Simulation summary

compound, system, method, remark, result
an extra Re atom in amorphous Ta36Si14N50, "relaxed from the largest voids, mean over sites", RPBE on r2SCAN geometries, "the same calculation in r2SCAN missed its lab check; a learned potential made the glass; the electronic state varies in some hops; the glass settled further at some sites; an estimate, as the glass settled further at some sites; single hops understate the barrier to diffusion", solution energy at the easiest hop's saddle (against bulk Re) 2.75 eV
Ta atom inserted into amorphous Ta40W35Si25, "starting positions at the largest voids, after relaxation, mean over sites", PBEsol on r2SCAN geometries, "the same calculation in r2SCAN missed its lab check; a learned potential made the glass; other atoms move most in some hops; some hops don't start from their lowest state; the glass settled further at some sites; an estimate, as the glass settled further at some sites; single hops understate the barrier to diffusion", solution energy at the easiest hop's saddle (against bulk Ta) 2.65 eV
Si atom inserted into amorphous Pd80Si20, "starting positions at the largest voids, after relaxation, mean over sites", RPBE on r2SCAN geometries, not checked against measurements; a learned potential made the glass; some hops end in hardly any well, solution energy at the easiest hop's saddle (against bulk Si) -0.60 eV
Be atom inserted into amorphous Ru50Zr50, "starting positions at the largest voids, after relaxation, mean over sites", r2SCAN meta-GGA, not checked against measurements; a learned potential made the glass; some hops end in hardly any well, solution energy at the easiest hop's saddle (against bulk Be) 0.56 eV